formula & symmetry & functional & result \\
\hline
ScCmCl$_{6}$ & #5 & r2SCAN+rVV10 & effective mass of holes at 13° to the ab-plane normal 1.2 mₑ; b-axis hole effective mass 5.0 mₑ; hole effective mass m$_{h}$* at 13° from [100] 5.9 mₑ \\
silver cadmium iodide (Ag$_{2}$CdI$_{4}$) & #121 & r2SCAN+rVV10 & effective hole mass parallel to the ab plane 0.96 mₑ; c-axis hole mass m$_{h}$,c 1.2 mₑ \\
Sr6Y2Ga4O15 & C2 & r²SCAN & m$_{h}$* (11° from c) 6.7 mₑ; hole mass 11° off the bc-plane normal 22 mₑ; b-axis hole effective mass 31 mₑ \\
ZnCoP$_{2}$O$_{7}$ & #5 & r2SCAN+U & effective mass of holes in a direction inclined at 19° to [101] 6.3 mₑ; b-axis hole effective mass 11 mₑ; effective mass of holes in a direction inclined at 2° to [10$\bar{1}$] 27 mₑ \\
NiSn(SO4)2 & C2/m & r2SCAN+U & b-axis hole effective mass 1.7 mₑ; effective mass of holes in a direction inclined at 2° to [10$\bar{1}$] 3.7 mₑ; effective mass of holes in a direction inclined at 4° to [101] 14 mₑ \\
germanium oxide (GeO$_{2}$) & #46 & r²SCAN & hole effective mass along the a axis 6.6 mₑ; c-axis hole mass m$_{h}$,c 7.8 mₑ; b-axis hole effective mass 18 mₑ \\
SrMn$_{2}$(P$_{2}$O$_{7}$)$_{2}$ & #2 & r2SCAN+U & hole effective mass m$_{h}$* at 5° from [100] 6.7 mₑ \\
KNpV$_{2}$O$_{8}$ & #12 & r²SCAN & b-axis hole effective mass 13 mₑ \\
PbHgF$_{4}$ & #140 & r²SCAN & effective hole mass parallel to the ab plane 4.3 mₑ; c-axis hole mass m$_{h}$,c 2.7 mₑ \\
PdPoBr$_{2}$ & #11 & r2SCAN+rVV10 & b-axis hole effective mass 0.40 mₑ; effective mass of holes in a direction inclined at 13° to [101] 0.46 mₑ; m*$_{h}$ (∥ [10$\bar{1}$]) 2.2 mₑ \\
C9H13NO3S2 & Pmn21 & r2SCAN+rVV10 & hole effective mass along the a axis 8.5 mₑ; c-axis hole mass m$_{h}$,c 12 mₑ; b-axis hole effective mass 26 mₑ \\
Li$_{3}$MnTi$_{2}$Se$_{6}$ & #2 & r²SCAN & effective mass of holes in a direction inclined at 9° to [110] 0.88 mₑ; effective mass of holes in a direction inclined at 6° to [1$\bar{1}$$\bar{1}$] 4.1 mₑ; effective mass of holes in a direction inclined at 14° to [1$\bar{1}$1] 12 mₑ \\
Ba$_{3}$Rh$_{2}$MoO$_{9}$ & #194 & r²SCAN & effective hole mass parallel to the ab plane 4.3 mₑ; c-axis hole mass m$_{h}$,c 2.3 mₑ \\
TlSeO$_{3}$ & #14 & r²SCAN & hole effective mass m$_{h}$* normal to the (001) plane 1.1 mₑ; hole effective mass along the a axis 1.7 mₑ; b-axis hole effective mass 4.4 mₑ \\
CaAl$_{2}$Se$_{4}$ & #125 & r2SCAN+rVV10 & effective hole mass parallel to the ab plane 0.59 mₑ; c-axis hole mass m$_{h}$,c 1.5 mₑ \\
C18H17Cl2NO5 & P1 & r2SCAN+rVV10 & hole effective mass m$_{h}$* at 15° from [100] 0.88 mₑ; effective hole mass at 15 degrees from the direction perpendicular to the a–c plane 3.0 mₑ \\
AgMnHF6 & P1 & r2SCAN+U & effective mass of holes in a direction inclined at 20° to [1$\bar{1}$1] 0.60 mₑ; effective mass of holes in a direction inclined at 12° to [10$\bar{1}$] 3.7 mₑ; effective mass of holes in a direction inclined at 17° to [111] 10 mₑ \\
K3NdSm2O6 & C2/m & r²SCAN & hole effective mass along the a axis 2.1 mₑ; b-axis hole effective mass 2.2 mₑ; hole effective mass m$_{h}$* normal to the (001) plane 7.8 mₑ \\
K$_{3}$Gd(PO$_{4}$)$_{2}$ & #11 & r²SCAN & hole effective mass m$_{h}$* at 3° from [100] 7.5 mₑ; b-axis hole effective mass 10 mₑ; effective mass of holes at 3° to the ab-plane normal 20 mₑ \\
Ag2(SH)Cl & P4mm & r2SCAN+rVV10 & effective hole mass parallel to the ab plane 0.76 mₑ; c-axis hole mass m$_{h}$,c 1.7 mₑ \\
Ba2DyAg5S6 & C2/m & r²SCAN & b-axis hole effective mass 0.60 mₑ; effective mass of holes in a direction inclined at 24° to [10$\bar{1}$] 1.3 mₑ; effective mass of holes in a direction inclined at 11° to [101] 2.5 mₑ \\
NaMgSbS$_{3}$ & #11 & r2SCAN+rVV10 & effective mass of holes in a direction inclined at 3° to [101] 0.44 mₑ; b-axis hole effective mass 0.71 mₑ; effective mass of holes in a direction inclined at 17° to [10$\bar{1}$] 2.9 mₑ \\
NaTlCl$_{3}$ & #146 & r2SCAN+rVV10 & effective hole mass parallel to the ab plane 4.4 mₑ; c-axis hole mass m$_{h}$,c 2.5 mₑ \\
HfTiCo2Bi2 & Pm & r²SCAN & hole effective mass along the a axis 0.85 mₑ; b-axis hole effective mass 0.90 mₑ; hole effective mass m$_{h}$* normal to the (001) plane 0.94 mₑ \\